At the GGA-PBEsol level, Ru3Zn (space group P4/mmm) (on the lattice of Co3Zn) shows a minimum optical phonon frequency ω_min at the Γ point (imaginary modes negative) of 201.1 cm-1. According to GGA-PBEsol, Tl2SnTe (space group No. 122) has a minimum optical phonon frequency ω_min at the Γ point (imaginary modes negative) of 14.35 cm-1. According to HSE, VPt5 (space group No. 123) has a minimum optical phonon frequency ω_min at the Γ point (imaginary modes negative) of 48.04 cm-1. According to PBEsol+D3(BJ), BaSeI (space group No. 71) has a minimum optical phonon frequency ω_min at the Γ point (imaginary modes negative) of 37.64 cm-1. At the GGA-PBEsol level, Zn2PbO4 (space group No. 227) shows a minimum optical phonon frequency ω_min at the Γ point (imaginary modes negative) of 96.71 cm-1. According to DFT-LDA, CsSrAs (space group No. 129) has a minimum optical phonon frequency ω_min at the Γ point (imaginary modes negative) of 36.09 cm-1. According to GGA-PBEsol, Mg3ZnO4 (space group No. 129) has a minimum optical phonon frequency ω_min at the Γ point (imaginary modes negative) of 91.15 cm-1, an orientation-averaged phonon thermal conductivity at room temperature of 18.15 W/m-K, a κ_L perpendicular to c at room temperature of 19.85 W/m-K, a c-axis κ_lat at room temperature of 14.74 W/m-K and a directionally averaged lattice thermal conductivity at room temperature without isotope scattering of 18.77 W/m-K. At the DFT-LDA level, indium(II) telluride (space group No. 164) shows a minimum optical phonon frequency ω_min at the Γ point (imaginary modes negative) of 35.88 cm-1. At the HSE level, Nb2ZnGa5 (space group No. 65) (in the unit cell of Hf2ZnGa5) shows a minimum optical phonon frequency ω_min at the Γ point (imaginary modes negative) of 73.30 cm-1. According to r²SCAN, Fr5CuO2Po (space group No. 123) (under uniaxial strain of +1.5% in the [110] direction) has a minimum optical phonon frequency ω_min at the Γ point (imaginary modes negative) of 25.92 cm-1. According to GGA-PBEsol, In3IrAu2 (space group No. 123) (in the unit cell of Mg3IrAu2) has a minimum optical phonon frequency ω_min at the Γ point (imaginary modes negative) of 61.81 cm-1. At the r²SCAN level, Au2AgZn (space group No. 123) (under 6 GPa pressure) shows a minimum optical phonon frequency ω_min at the Γ point (imaginary modes negative) of 69.80 cm-1. At the SevenNet-0 (machine-learned potential) level, CdHgZn2S4 (space group No. 8) (under 2 GPa pressure) shows a minimum optical phonon frequency ω_min at the Γ point (imaginary modes negative) of 34.24 cm-1. At the GGA-PBEsol level, Nb3Co2In3 (space group P-62m) shows a minimum optical phonon frequency ω_min at the Γ point (imaginary modes negative) of 94.71 cm-1. According to HSE, Au2Al2SeS3 (space group No. 5) (in the unit cell of Ag2Al2SeS3) has a minimum optical phonon frequency ω_min at the Γ point (imaginary modes negative) of 10.11 cm-1. According to r²SCAN, ReNi5 (space group P-62m) has a minimum optical phonon frequency ω_min at the Γ point (imaginary modes negative) of 139.9 cm-1. According to PET-MAD-S 1.6 (machine-learned potential), cesium hexafluoroaurate(V) (space group No. 166) has a minimum optical phonon frequency ω_min at the Γ point (imaginary modes negative) of -56.71 cm-1. According to PBEsol+D3(BJ), RbMg4P2As (space group P4/mmm) (+2.4% uniaxial strain along [100]) has a minimum optical phonon frequency ω_min at the Γ point (imaginary modes negative) of 48.76 cm-1. At the HSE level, TiCu3In4 (space group P4/mmm) shows a minimum optical phonon frequency ω_min at the Γ point (imaginary modes negative) of 59.94 cm-1. At the GGA-PBEsol level, InAl4Sb5 (space group No. 119) (under biaxial strain of -2.4% in the (001) plane) shows a minimum optical phonon frequency ω_min at the Γ point (imaginary modes negative) of 36.61 cm-1. According to SevenNet-l3i5 (machine-learned potential), Ti3Pt2PdZn2Al (space group No. 38) has a minimum optical phonon frequency ω_min at the Γ point (imaginary modes negative) of 56.09 cm-1. According to SevenNet-l3i5 (machine-learned potential), CaLaPt (space group No. 63) has a minimum optical phonon frequency ω_min at the Γ point (imaginary modes negative) of 28.79 cm-1. At the PET-OMAD-S (machine-learned potential) level, Mn3Ni (space group Pm-3m) shows a minimum optical phonon frequency ω_min at the Γ point (imaginary modes negative) of 79.84 cm-1. At the SG4 level, InGa4P3Sb2 (space group No. 160) shows a minimum optical phonon frequency ω_min at the Γ point (imaginary modes negative) of 34.12 cm-1.